Calculated properties

Calculations on rhombohedral PdAlO2 [R-3m, No. 166] with SevenNet-0 (machine-learned potential) yield a cell volume per atom of 10.8 Å3/atom. With r2SCAN meta-GGA, we obtain for monoclinic LiCuGa2Se2S2 [C2, No. 5] ((010) biaxial strain, ε = -2.4%) a cell volume per atom of 20.3 Å3/atom. Calculations on monoclinic PtRhCu10 [C2/m, No. 12] with HSE06 hybrid DFT yield a cell volume per atom of 12.4 Å3/atom. With GGA-PBEsol, we obtain for Fe2CoPd2Ni [P4mm] a cell volume per atom of 12.3 Å3/atom. With HSE06 hybrid DFT, we obtain for tetragonal MgCuZn2Se4 [I-42m, No. 121] a cell volume per atom of 23.3 Å3/atom. With GGA-PBEsol, we obtain for monoclinic Sr2CaPbS4 [P2/m, No. 10] a cell volume per atom of 25.4 Å3/atom. Calculations on Hf3Co2In3 [P-62m] with r2SCAN meta-GGA yield a cell volume per atom of 18.3 Å3/atom. With GGA-PBEsol, we obtain for rhombohedral BaSr2In3Sn3H3 [R3, No. 146] a cell volume per atom of 24.3 Å3/atom. Calculations on tetragonal Ca4Cd4SiGe3 [I4mm, No. 107] with SevenNet-0 (machine-learned potential) yield a cell volume per atom of 24.3 Å3/atom. With r2SCAN+SOC, we obtain for orthorhombic Ti2ZrC3 [Immm, No. 71] a cell volume per atom of 11.2 Å3/atom. Calculations on orthorhombic RbKAu2SeS [Amm2, No. 38] ((001) biaxial strain, ε = +0.5%) with r2SCAN+SOC yield a cell volume per atom of 30.5 Å3/atom. Calculations on Rb4AuICl2 [P2/m] with MACE-MPA-0 (machine-learned potential) yield a cell volume per atom of 41.8 Å3/atom.